{"compound": "Ti5Tc2Zn", "space_group": "P4/mmm, tetragonal", "method": "PBEsol", "ω_log [meV]": 17.0, "London magnetic penetration depth of the defect-free crystal [nm]": 66, "clean-limit coherence length [nm]": 46, "relative width of the superconducting gap distribution on the Fermi surface [%]": 92, "λ⟨ω²⟩ [meV²]": 295}
{"compound": "Sc2TcAl", "space_group": "Fm-3m, cubic", "method": "PBEsol", "ω_log [meV]": 18.0, "λ⟨ω²⟩ [meV²]": 165}
{"compound": "TiAs2S2", "space_group": "R-3m, rhombohedral", "method": "PBEsol", "ω_log [meV]": 20.9, "λ⟨ω²⟩ [meV²]": 189}
{"compound": "tetragonal yttrium dicarbide", "method": "r2SCAN", "ω_log [meV]": 24.7, "defect-free London length λL with the r2SCAN functional [nm]": 35, "ξ0 (clean limit, r2SCAN) [nm]": 285, "Fermi-surface variation of the superconducting energy gap Δ calculated with r2SCAN [%]": 22, "twice the first moment of the Eliashberg function α²F(ω) in r2SCAN [meV²]": 1181}